DFT results

With PBEsol on HSE06 geometries, we obtain for La-site Zn (Zn(La)) in hexagonal La₂O₃ (charge 0, spin 1/2, about Cs symmetry, nucleus: La with 7 O at 2.34 to 2.79 Å, 2.75 Å from the atom with the most spin, mean of 2 alike) (remark: a lower, rearranged state exists; the isotropic part lacks core polarization) an isotropic part of the ¹³⁹La hyperfine tensor of -13.3 MHz and a b(¹³⁹La) (A∥ = a_iso + 2b) of -0.81 MHz.